formula & symmetry & system & method & magnetization M [μB per atom] \\
\hline
Mg$_{2}$RuIrZn$_{2}$ & #8 & 2/2 superlattice & PBEsol & 0.08 \\
Mn$_{2}$FeIr$_{2}$CoAlGa & #115 & 2/2 superlattice & HSE06 & 1.52 \\